Computed values

LiTiCl4 (space group I-4m2) / r2SCAN+U / theoretical direct band gap: 1.84 eV
Lu2ZnZrO6 (space group R3) / HSE06 / theoretical direct band gap: 5.81 eV / density: 7.86 g/cm^3 / energy above the convex hull of competing phases: 99 meV per atom
Ti(PO4)Cl (space group P4/nmm) / HSE06 / theoretical direct band gap: 4.25 eV
lithium zinc silicate (space group I-42m), no spin / r2SCAN+U / theoretical direct band gap: 4.88 eV